{"compound": "an As dangling bond (backed by two Ga and one In) near the interface of Al2O3 on In0.5Ga0.5As(110)", "system": "1.1 Å into the In0.5Ga0.5As from interface 2, the lower (110) face of In0.5Ga0.5As against Al2O3, total charge 0, reaction: As-H → bare As + H in a nearby bond", "method": "RPBE", "remark": "one path at one site in one model; the products have a lower arrangement; not checked against measurements", "reverse activation energy [eV]": 0.28, "reaction energy [eV]": 0.48}
{"compound": "clean AlN(000-1)-(2×2) with Al adatoms", "system": "reaction NH2N(CH3)2(g) → NH2* + N(CH3)2* (dissociative adsorption; NH2 goes to the N rest atom and N(CH3)2 to the Al adatom) at an adatom and the nearest rest atom (bare Al and bare N), 1.00 nm² simulation cell", "method": "RPBE//r2SCAN+rVV10", "remark": "r2SCAN+rVV10 missed its lab check on barriers; a state may be no true minimum", "reverse activation energy [eV]": 1.62}
{"compound": "threefold-coordinated Si atom bonded to two Si and one O, close to the HfO2/Si(001) interface", "system": "0.4 Å into the Si from interface 1, the upper (001) face of Si against HfO2, total charge 0, reaction: Si-H + NH3 → Si-NH2 + H2", "method": "DFT (r2SCAN)", "remark": "one path at one site in one model; the products have a lower arrangement; not checked against measurements", "reverse activation energy [eV]": 1.53, "reaction energy [eV]": -0.06}
{"compound": "otherwise clean InN(10-10)", "system": "reaction C2H5* → H* + C2H4(g) (β-hydride elimination; the group's β H atom goes to a surface N atom that is three or more bonds from its site) at two bonded surface atoms (In-C2H5 and N-H), 1.61 nm² cell", "method": "HSE06-D3(BJ)//r2SCAN+rVV10", "remark": "not checked against measurements; its electronic state is in doubt", "Eb,rev referenced to the adsorbed products [eV]": 1.12}
{"compound": "β-phase Si3N4(0001) with mixed surface termination, 6.0 NH2 plus 6.0 NH per nm²", "system": "etch step (*N)2(*NH)Si(NH2) + HF(g) → (*N)(*NH)SiF(NH2) + *NH (HF breaking the Si-N back bond (to *N)), in-plane supercell area: 1.50 nm2", "method": "ωB97M-V//r2SCAN+rVV10", "remark": "r2SCAN+rVV10 missed its lab check on barriers; a higher saddle may lie on the way", "reverse activation energy [eV]": 1.17}
{"compound": "F-terminated α-cristobalite SiO2(101) (4.9 F nm⁻²)", "system": "etch step (*O)2SiF2 + HF(g) + NH3(g) → (*O)SiF3 + *OH + NH3(g) (HF breaking the Si-O back bond, with NH3 as the proton's relay; once the site has reacted with 1 HF), lateral cell size: 1.63 nm²", "method": "r2SCAN+rVV10", "remark": "this method missed its lab check on barriers; a barrierless path may exist; a higher saddle may lie on the way; the saddle covers only a later part of the step; the saddle covers only part of the step", "reverse activation barrier with respect to the adsorbed final state [eV]": 0.10}
{"compound": "otherwise H-covered Ge(001)-2×1", "system": "reaction SiH3* + H* → SiH2* + H2(g) (elimination from an adsorbed fragment; the group's H leaves with the other site's H) at neighbouring atoms of two dimers in one row (Ge-SiH3 and Ge-H), 2.56 nm² cell", "method": "HSE06-D3(BJ)//r2SCAN+rVV10", "remark": "not checked against measurements", "Eb,rev referenced to the adsorbed products [eV]": 1.38}
{"compound": "Si(110), with one H on each top Si atom", "system": "etch step (*Si)Si(OH)3 + H2O(g) → *SiH + Si(OH)4(g) (H2O breaking the last Si-Si back bond; once the site has reacted with 2 H2O), 1.25 nm² cell", "method": "HSE06-D3(BJ)//r2SCAN+rVV10 with a ωB97M-V cluster correction", "remark": "r2SCAN+rVV10 missed its lab check on barriers; may include the relief of strain in an etched pit", "reverse activation barrier with respect to the adsorbed final state [eV]": 3.58}